We ran r²SCAN+U on ZnMnCr2F8 in C2/m (absolute temperature 300 K) and found that its intragrain lattice thermal conductivity along a for a grain size of 100 nm is 3.2 W/m-K, its lattice thermal conductivity along the b axis within a single 100 nm grain is 3.9 W/m-K and its lattice contribution to the thermal conductivity along c within one grain of size 100 nm is 3.7 W/m-K.